DFT results

splitting of surface-bound SiH<sub>2</sub>Cl<sub>2</sub> into surface-bound SiH<sub>2</sub>Cl and one chlorine adatom on the Si termination of C54-TiSi<sub>2</sub>(111) precovered with C<sub>6</sub>H<sub>6</sub> at an areal density of 1.7 nm⁻², supercell area of 1.82 nm²; rev-vdW-DF2 (remark: the saddle has no imaginary mode on a rigid slab); chlorine-silicon distance in the activated complex (bond being broken) 2.77 Å; Bader charge on the adsorbate in the transition state (net) -0.82 e; ZPE difference between transition state and initial state 0.03 eV